Simulation summary

formula & case & functional & minimum Ta–Ir separation [Å] & min. Ta-Ta interatomic distance, d$_{min}$ [Å] & net atomic charge of the Ta solute from Bader analysis [e] & additional expansion perpendicular to the boundary plane vs. the clean boundary [Å] \\
\hline
Ta at the (221)[1-10] Σ9 STGB of fcc Ir & substituting for Ir, 4.51 solute atoms per nm² & r²SCAN & 2.68 & 2.72 & 1.54 & 0.06 \\